Mo2WS3Se3, 2D slab / GFN1-xTB (tight binding) (remark: doubtful: the cell and its end members may not have kept one structure) / alloy formation energy referenced to the corresponding WSSe and MoSSe sheets -2.094 meV/atom